Computed values

gaseous BMe(NMe2)2, name: bis(dimethylamino)(methyl)borane by G0W0@ωB97X-D3(BJ)//ωB97X-D3(BJ) (remark: not checked against measurements) → ionization energy of occupied level 15, counted from the highest, degenerate levels grouped 20.3 eV, ionization energy of occupied level 16, counted from the highest, degenerate levels grouped 21.0 eV, ionization energy of occupied level 17, counted from the highest, degenerate levels grouped 22.1 eV, ionization energy of occupied level 18, counted from the highest, degenerate levels grouped 22.8 eV, ionization energy of occupied level 19, counted from the highest, degenerate levels grouped 27.4 eV, ionization energy of occupied level 20, counted from the highest, degenerate levels grouped 28.0 eV
gaseous SiPh(OMe), name: methoxo(phenyl)silicon by G0W0@ωB97X-D3(BJ)//ωB97X-D3(BJ) (remark: not checked against measurements) → ionization energy of occupied level 15, counted from the highest, degenerate levels grouped 22.6 eV, ionization energy of occupied level 16, counted from the highest, degenerate levels grouped 23.4 eV, ionization energy of occupied level 17, counted from the highest, degenerate levels grouped 26.2 eV, ionization energy of occupied level 18, counted from the highest, degenerate levels grouped 31.2 eV